compound & functional & remark & common logarithm of the rate constant of the forward reaction in s⁻¹ per site, at 200 °C and unit coverages & common logarithm of the rate constant of the forward reaction in s⁻¹ per site, at 300 °C and unit coverages & common logarithm of the rate constant of the forward reaction in s⁻¹ per site, at 400 °C and unit coverages & log₁₀(k_−1/s⁻¹), reverse step, per site with θ = 1 for each reacting adsorbate, T = 300 °C \\
\hline
reaction Mo((CH3)3CN)2Cl2* + Al(CH3)2* → Mo((CH3)3CN)2Cl* + Al(CH3)2Cl* on Mo(110) & harmonic transition-state theory on r²SCAN+rVV10//rev-vdW-DF2 & the same calculation in rev-vdW-DF2 missed its lab check on barriers; a lower path, on which other bonds change too, may exist; the barrier may be far too high, as the path may not begin at the reactant's lowest pose; further bonds break past the saddle & 5.4 & 6.6 & 7.5 & 9.1 \\